DFT results

ωB97X-D3(BJ) run on the gas-phase protolysis Cu(iPr-amd) + CH3CH(CH3)OH → Cu(CH3CH(CH3)O) + HiPr-amd, HiPr-amd: N,N'-diisopropylacetamidine, iPr-amd: N,N'-diisopropylacetamidinate finished: Cu–O internuclear separation for the new bond in the first-listed product = 1.80 Å, Mayer bond index for the Cu-O bond formed in the first product = 0.83, Hirshfeld charge of Cu in the first product = 0.41 e, r(H–N) for the bond formed in the second product = 1.01 Å, Mayer bond order between the newly bonded H and N atoms in the second product = 0.98